With revPBE+D3, we obtain for AlN (-4.5% uniaxial strain along [11-20], other dimensions held) a CBM effective mass of 0.32 m_0.
Calculations on ZrCo6Ge6 [P6/mmm, No. 191] with PBEsol yield an average DOS within approximately ±0.4 eV of the Fermi level of 0.784 states/eV per atom.